First-principles data

Formula, Space group, System, Theory, Remark, Result
monoclinic In₇VSe₈, "Cm, #8", far pair, HSE06+D3(BJ), doubtful: it includes the strain energy of another functional's geometry, pairwise interaction energy ΔE_int (positive = repulsive) -0.068 eV
Ta15Ru, Pm-3m, "neutral Ta vacancy (site 3 of 4), 32-atom cell, Ru-rich", PBEsol, -, formation energy E_f 3.24 eV
orthorhombic Pt₄Ni₄Ru₄Ti₃Ta, "Immm, #71", -, PBEsol, -, V/N 13.4 A^3/atom
Ti2TaNbAl10Hg2, Pmm2, far pair, BLYP, doubtful: it includes the strain energy of another functional's geometry, pairwise interaction energy ΔE_int (positive = repulsive) -0.741 eV
trigonal Ba₂H₃I, "P3̄m1, #164", "substitutional Sr on the Ba site (SrBa), 12.5% Sr", r2SCAN50, -, calculated largest spacing between adjacent energy levels near the Fermi level 5.467 eV; calculated energy gap between occupied and unoccupied states 5.467 eV
rhombohedral CaHfO₃ (calcium hafnate), "R3̄, #148", "(112̄0) slab, 11.0 Å film", LDA, -, CBM depth below vacuum 2.59 eV
tetragonal Ge₃N₄ (germanium(IV) nitride), "I4₁/amd, #141", "substitutional Mo on the Ge site (MoGe) (6-fold site), 1 in 12", r2SCAN, -, "unit-cell edge length a 5.845 Å; c-axis lattice parameter 8.283 Å; ⟨dNN⟩ (dopant site, 6-fold coordination) 2.073 Å; lattice volume change on a per-atom basis 2.078 %"
rhombohedral Ni₃PtCa₂, "R3̄m, #166", -, r2SCAN, -, unit-cell edge length a 5.075 Å; c-axis lattice parameter 12.84 Å
Ta4Rh3, P6/mmm, -, PBEsol, "doubtful: the average over energy may be far from the value at the Fermi level itself, and can even change the other way", mean density of states in a window of roughly ±0.4 eV centred on EF 0.761 states/eV per atom
CaHgI2, R-3m, "(11-20) surface, 11.0 Å film", HSE06, -, average nearest-neighbor distance 3.196 Å; extent of the slab's atomic coordinates along the surface normal 9.339 Å; minimum interatomic distance 2.973 Å
orthorhombic SnAg₁₄Ge, "Amm2, #38", "neutral vacancy on the Ag sublattice (VAg) (site 3 of 7), 32-atom cell, from the pure elements", HSE06, doubtful: it includes the strain energy of another functional's geometry, formation energy E_f 0.67 eV
monoclinic La₆P₅S, "C2/m, #12", -, SOGGA, doubtful: it includes the strain energy of another functional's geometry, heat of formation -1.65 eV atom⁻¹